formula	case	functional	remark	result
AlAs	As monovacancy complexed with a Be dopant on an Al site, charge 0, atom: As with 1 Be at 2.22 Å and 3 Al at 2.45 to 2.46 Å, 2.2 Å from the defect	r2SCAN meta-GGA	the vacancy's electrons may be shared out unevenly	Bader charge of As (ground state) -2.05 e; change in the Bader charge of As (from the perfect crystal) -0.06 e
GaAs	Rh dopant on a Ga site, defect charge of +2	r2SCAN meta-GGA	-	Bader charge of As (mean over 4 atoms 2.4 Å from the defect's centre) -0.40 e; Bader charge of Ga (mean over 11 atoms 4.0 Å from the defect's centre) 0.65 e
pristine In0.5Ga0.5As (110) facet	surface As atom (bonded to Ga and 2 In, and to Si of the adsorbate; 0.4 Å below the adsorbate-free surface's top heavy atom) beside reacted SiH2I2 (split into H2ISi (on As) and I (on In)), surface concentration Γ = 0.69 nm⁻²	r2SCAN on r2SCAN+rVV10 geometries	the alloy is an ordered stand-in; other products may be lower	Bader charge of As (ground state) -0.91 e; Bader charge of As (with the core hole, counting its charge) -0.97 e